When a neutral vacancy on the titanium sublattice in B27 TiSi (periodic cell with 32 atoms) is calculated with GGA-PBEsol, the density of states within about 0.4 eV of the Fermi energy is 0.492 states/eV per atom.